crystal; symmetry; method; remark; bulk-to-shear modulus ratio; speed of sound (longitudinal) [km s⁻¹]; transverse wave speed cT [km s⁻¹]; average sound velocity [km s⁻¹]; ΘD [K]; minimum phonon thermal conductivity [W/(m K)]
monoclinic Sn2 Te5; C2/m; r2SCAN+rVV10; -; 1.82; 2.45; 1.38; 1.53; 140; 0.27
Ca2ScF7; P21/c; r2SCAN meta-GGA; -; 2.11; 6.23; 3.36; 3.75; 487; 1.4
trigonal Al1 In1 O6 Te1; P-31c; r2SCAN meta-GGA; -; 1.92; 7.07; 3.92; 4.36; 583; 1.7
cubic Au1 Cu1 Mg1 Zr1; F-43m; r2SCAN meta-GGA; metallic, and in good metals electrons carry most of the heat; 2.72; 4.46; 2.21; 2.48; 285; 0.74